With DFT (r2SCAN), we obtain for Pb2Sn2SeS3 (Fmm2, #42) (remark: doubtful: the cell and its end members may not have kept one structure) an energy of mixing from PbSnS2 and PbSnSe2 in the Pmm2 structure of 3.450 meV/atom.